{"formula": "amorphous In-Ga-Zn oxide (In:Ga:Zn = 4:1:1)", "case": "In atom (neighbours O at 2.09, 2.10, 2.12, 2.17 and 2.33 Å; nearest metal Ga at 3.14 Å; 2.46 Å from the defect) at an O vacancy (charge +1; the missing O was bonded to 3 In and 2 Zn; nearest metals In at 2.4 Å, Zn at 2.4 Å, In at 2.5 Å, Zn at 2.5 Å and In at 2.6 Å)", "xc": "r²SCAN", "remark": "not checked against measurements; a learned potential made the glass; it may ionize in a larger cell; this method's Ga and In couplings were 30 to 70% too small in two measured radicals; the isotropic part lacks core polarization; this form is never the stable one in HSE06", "a_iso(¹¹⁵In) [MHz]": 188, "¹¹⁵In hyperfine coupling tensor principal component (smallest in magnitude) [MHz]": 184, "¹¹⁵In A-tensor principal value (middle by absolute value) [MHz]": 184, "¹¹⁵In HFCC (largest-magnitude principal component) [MHz]": 196}
{"formula": "low-density a-InGaZnO4 model with ρ = 5.53 g·cm⁻³", "case": "In atom (neighbours O at 2.05, 2.09, 2.10, 2.20 and 2.23 Å; nearest metal Ga at 3.07 Å; 3.52 Å from the defect) at interstitial H (charge 0; as H on metal; nearest metals Zn at 1.7 Å, Zn at 1.7 Å, Ga at 3.0 Å, Zn at 3.3 Å and In at 3.4 Å)", "xc": "r²SCAN", "remark": "a learned potential made the glass; the structure isn't a minimum in HSE06; this method's Ga and In couplings were 30 to 70% too small in two measured radicals; the isotropic part lacks core polarization; this form is never the stable one in HSE06", "a_iso(¹¹⁵In) [MHz]": -25.3, "¹¹⁵In hyperfine coupling tensor principal component (smallest in magnitude) [MHz]": -24.8, "¹¹⁵In A-tensor principal value (middle by absolute value) [MHz]": -25.1, "¹¹⁵In HFCC (largest-magnitude principal component) [MHz]": -25.9}